{"compound": "amorphous multicomponent oxide with In, Ga and Zn cations in a mole ratio of 2:3:1", "system": "H atom (neighbours Ga at 1.62 Å (which has 3 O), In at 2.42 Å (5 O); nearest O at 2.85 and 2.86 Å) at an O vacancy holding one H (charge +1; as H on metal; the missing O was bonded to 2 In and 2 Ga; nearest metals Ga at 1.9 Å, In at 2.3 Å, Ga at 2.5 Å, In at 2.8 Å and Ga at 3.6 Å)", "method": "HSE06 on r2SCAN geometries", "remark": "such values missed their lab check, which had only other elements; a learned potential made the glass", "quadrupole coupling C_Q of ²H [MHz]": 0.068, "field-gradient asymmetry η": 0.04}